Relaxed structures from a DFT study of COOH adsorbed on Si-terminated ZrSi2(021) (axes c < a < b)

They can include metastable forms and reference structures, such as a clean host or a free molecule. Learned potentials proposed many of the starting structures, and made any amorphous part.

A slab (CHO2Si36Zr18), relaxed in rev-vdW-DF2 with the first 30 atoms held:
58
Lattice="9.9472 0 0 -3.7619 9.2084 0 0 0 25" pbc="T T F"
Si 2.498 0.55 6
Si 4.559 3.619 6
Si 6.621 6.689 6
Si 7.399 1.712 6.352
Si -0.487 4.781 6.352
Si 1.575 7.851 6.352
Zr 9.669 0.187 7.045
Zr 1.783 3.256 7.045
Zr 3.845 6.326 7.045
Zr 4.782 1.242 7.301
Zr 6.844 4.311 7.301
Zr -1.041 7.381 7.301
Si -0.833 2.787 7.994
Si 1.229 5.856 7.994
Si 3.291 8.926 7.994
Si 2.007 0.879 8.345
Si 4.068 3.949 8.345
Si 6.13 7.018 8.345
Si 5.917 2.707 9.291
Si -1.969 5.777 9.291
Si 0.093 8.846 9.291
Si 8.756 0.8 9.642
Si 0.871 3.869 9.642
Si 2.932 6.939 9.642
Zr 3.141 2.345 10.335
Zr 5.202 5.414 10.335
Zr -2.683 8.484 10.335
Zr 6.14 0.33 10.591
Zr 8.202 3.4 10.591
Zr 0.316 6.469 10.591
Si 0.501 1.891 11.289
Si 2.577 4.962 11.278
Si 4.629 8.016 11.279
Si 5.422 3.057 11.65
Si -0.386 9.168 11.632
Si -2.479 6.103 11.65
Si 7.26 1.82 12.583
Si -0.639 4.869 12.584
Si 1.423 7.953 12.602
Si 2.277 2.965 13.007
Si 4.348 5.988 13.025
Si -3.584 9.05 13.008
Zr 4.613 1.392 13.592
Zr 6.647 4.444 13.643
Zr -1.244 7.482 13.594
Zr -0.388 2.489 13.95
Zr 1.687 5.555 13.871
Zr 3.743 8.616 13.871
Si 2.003 0.884 14.307
Si 3.904 4.058 14.556
Si 5.967 7.129 14.556
Si 7.006 1.938 14.919
Si -0.845 5.06 14.919
Si 1.194 8.107 14.943
C 1.299 1.365 16.031
O 0.257 2.059 16.069
H 2.644 0.484 17.026
O 1.84 1.019 17.201

A slab (CHO2Si36Zr18), relaxed in rev-vdW-DF2 with the first 30 atoms held:
58
Lattice="9.9472 0 0 -3.7619 9.2084 0 0 0 25" pbc="T T F"
Si 2.498 0.55 6
Si 4.559 3.619 6
Si 6.621 6.689 6
Si 7.399 1.712 6.352
Si -0.487 4.781 6.352
Si 1.575 7.851 6.352
Zr 9.669 0.187 7.045
Zr 1.783 3.256 7.045
Zr 3.845 6.326 7.045
Zr 4.782 1.242 7.301
Zr 6.844 4.311 7.301
Zr -1.041 7.381 7.301
Si -0.833 2.787 7.994
Si 1.229 5.856 7.994
Si 3.291 8.926 7.994
Si 2.007 0.879 8.345
Si 4.068 3.949 8.345
Si 6.13 7.018 8.345
Si 5.917 2.707 9.291
Si -1.969 5.777 9.291
Si 0.093 8.846 9.291
Si 8.756 0.8 9.642
Si 0.871 3.869 9.642
Si 2.932 6.939 9.642
Zr 3.141 2.345 10.335
Zr 5.202 5.414 10.335
Zr -2.683 8.484 10.335
Zr 6.14 0.33 10.591
Zr 8.202 3.4 10.591
Zr 0.316 6.469 10.591
Si 0.505 1.888 11.293
Si 2.576 4.96 11.277
Si 4.63 8.018 11.277
Si -0.392 9.172 11.634
Si 5.418 3.057 11.652
Si -2.481 6.106 11.652
Si 7.254 1.822 12.582
Si -0.644 4.873 12.582
Si 1.42 7.955 12.592
Si 2.279 2.961 13.023
Si 4.34 5.993 13.015
Si -3.58 9.048 13.024
Zr 4.609 1.388 13.599
Zr 6.635 4.452 13.642
Zr -1.242 7.487 13.6
Zr -0.393 2.492 13.894
Zr 1.681 5.557 13.869
Zr 3.738 8.62 13.869
Si 1.988 0.892 14.348
Si 3.905 4.075 14.554
Si 5.952 7.122 14.554
Si 7.008 1.948 14.915
Si -0.853 5.054 14.915
Si 1.195 8.106 14.93
O 0.27 2.051 16.099
C 1.455 1.263 16.178
H -0.069 2.292 16.991
O 1.915 0.97 17.245

A slab (CHO2Si36Zr18), relaxed in rev-vdW-DF2 with the first 30 atoms held:
58
Lattice="9.9472 0 0 -3.7619 9.2084 0 0 0 25" pbc="T T F"
Si 2.498 0.55 6
Si 4.559 3.619 6
Si 6.621 6.689 6
Si 7.399 1.712 6.352
Si -0.487 4.781 6.352
Si 1.575 7.851 6.352
Zr 9.669 0.187 7.045
Zr 1.783 3.256 7.045
Zr 3.845 6.326 7.045
Zr 4.782 1.242 7.301
Zr 6.844 4.311 7.301
Zr -1.041 7.381 7.301
Si -0.833 2.787 7.994
Si 1.229 5.856 7.994
Si 3.291 8.926 7.994
Si 2.007 0.879 8.345
Si 4.068 3.949 8.345
Si 6.13 7.018 8.345
Si 5.917 2.707 9.291
Si -1.969 5.777 9.291
Si 0.093 8.846 9.291
Si 8.756 0.8 9.642
Si 0.871 3.869 9.642
Si 2.932 6.939 9.642
Zr 3.141 2.345 10.335
Zr 5.202 5.414 10.335
Zr -2.683 8.484 10.335
Zr 6.14 0.33 10.591
Zr 8.202 3.4 10.591
Zr 0.316 6.469 10.591
Si 0.505 1.888 11.269
Si 2.576 4.959 11.276
Si 4.63 8.018 11.276
Si -0.388 9.169 11.64
Si 5.413 3.059 11.655
Si -2.485 6.11 11.655
Si 7.244 1.819 12.582
Si -0.644 4.884 12.582
Si 1.427 7.95 12.595
Si 2.279 2.963 13.028
Si 4.347 5.989 13.016
Si -3.582 9.047 13.028
Zr 4.607 1.383 13.61
Zr 6.64 4.448 13.644
Zr -1.238 7.489 13.61
Zr -0.4 2.495 13.865
Zr 1.687 5.552 13.871
Zr 3.745 8.617 13.87
Si 1.978 0.899 14.344
Si 3.912 4.071 14.552
Si 5.958 7.117 14.552
Si 7.011 1.941 14.917
Si -0.845 5.053 14.917
Si 1.207 8.098 14.934
O 1.525 1.202 16.042
C 0.44 1.928 16.012
O 0.031 2.198 17.241
H -0.781 2.74 17.166
